DFT results

tetragonal FeMn$_6$N$_2$Zn (space group P4/mmm) was studied in r2SCAN meta-GGA, where its μ0H_a (r2SCAN, self-consistent) equals -0.8 T, its self-consistent magnetic hardness factor κ at the r2SCAN level equals 0.00, its upper bound on (BH)_max from self-consistent r2SCAN equals 0 kJ/m³ and its r2SCAN saturation magnetization μ_0M_s equals 1.59 T.
Within r2SCAN meta-GGA, orthorhombic MnNi$_2$ (space group Cmmm) is found to have a μ0H_a (r2SCAN, self-consistent) of 0.4 T, a self-consistent magnetic hardness factor κ at the r2SCAN level of 0.33, an upper bound on (BH)_max from self-consistent r2SCAN of 365 kJ/m³ and a r2SCAN saturation magnetization μ_0M_s of 1.65 T.